Calculations on the etch step (*O)3SiF + CH3F(g) → (*O)2SiF2 + *OCH3 (CH3F breaking the Si-O back bond) on α-cristobalite SiO2(101) with 4.9 F per nm² (1.63 nm² cell) with r2SCAN+rVV10 (remark: charges from the smooth valence density) yield a total Bader charge Q of the gas-derived atoms in the TS structure of -0.10 e and a summed Bader partial charge of the atoms supplied by the gas (after reaction, before product desorption) of -0.22 e.
With r2SCAN+rVV10, we obtain for the etch step (*N)2SiF2 + H2S(g) → (*N)SiF2(SH) + *NH (H2S breaking the Si-N back bond; once the site has reacted with 1 HF; the site also has a dative bond to *NH2) on β-Si3N4(0001) surface with 6.0 NH2 groups and 6.0 NH groups per nm² (1.50 nm² cell) (remark: charges from the smooth valence density) a total Bader charge Q of the gas-derived atoms in the TS structure of -0.14 e and a summed Bader partial charge of the atoms supplied by the gas (after reaction, before product desorption) of -0.26 e.
Calculations on the etch step *AlF2 + HF(g) → *AlF2-F + H (on 1 O) (HF splitting its H-F bond) on a-Al2O3 (7.2 F/nm²) (at a site with one Al that starts bonded to F at 1.65, F at 1.72, O at 1.79 and O at 1.82 Å, 1.11 nm² cell) with r2SCAN+rVV10 (remark: one patch of a glass that a learned potential made; one site of one small amorphous model; the surface is metastable, as it has a lower form; charges from the smooth valence density) yield a total Bader charge Q of the gas-derived atoms in the TS structure of -0.09 e.